Within r²SCAN, Sr<sub>2</sub>CaV<sub>2</sub>O<sub>7</sub> (I4/mmm, #139) is found to have a largest local spin magnetic moment μ<sub>spin</sub> of 0.900 μB.
Within PW91, AgHgO (P4/mmm) (at 2.5 GPa) is found to have an average volume per atom of 17.2 Å³/atom.